First-principles data

We ran r2SCAN+rVV10 on a surface Hf atom (bonded to 6 O, and to O of the adsorbate; 0.9 Å below the adsorbate-free surface's top heavy atom; one of 3 alike) beside intact adsorbed Mo(CO)6 on clean m-HfO2(-111) (coverage 0.76 per nm²) and found that its length of the shortest hafnium–oxygen bond is 2.08 Å, its length of the longest hafnium–oxygen bond is 2.26 Å and its substrate–adsorbate bond distance d(Hf–O) is 2.19 Å.